SrMn3InAl7Te16 in P1 by HSE06 hybrid DFT -> calculated minimum vertical gap between the valence and conduction bands 2.27 eV, ρ 4.58 g/cc, energy above the lowest-energy combination of other phases 50 meV per atom
Na₁₈LiSr₂Mg₁₉RhBi₁₉ in P1, No. 1 by r²SCAN+rVV10 (remark: the magnetic order is undecided) -> magnetization M 0.0 μ_B/atom
BaAgP in P6₃/mmc, No. 194, neutral vacant silver site, Ag-rich conditions by r²SCAN+rVV10 -> formation energy E_f 0.3 eV
BeGa₂SnAs₄ in I4̄2m, No. 121 by r2SCAN meta-GGA -> shear modulus G 47 GPa, Young's modulus of elasticity 115 GPa
(131) Sr₂CaO₃ surface in C2/m, No. 12 by r²SCAN+rVV10 -> surface energy γ 0.8 J m⁻²
Mg3In2O6 in C2/m by r2SCAN meta-GGA -> calculated band gap 3.2 eV
Y₂Ni₄Al₃ in Cmce, No. 64 by r2SCAN meta-GGA -> atomic volume 16 Å³ per atom
kesterite Cu2ZnSiS4 in I-4, (110) surface by r2SCAN meta-GGA -> surface energy γ 0.7 J m⁻²